Computed values

formula; symmetry; system; theory; four-phonon contribution to the total scattering rate of heat-carrying phonons at 600 K (BTE, r2SCAN) [%]; r2SCAN BTE mean free path Λ_50 at 50% thermal conductivity accumulation at 600 K [nm]
Cr2SiO5; P-1; temperature: 600; DFT (r2SCAN); 3.8; 63.0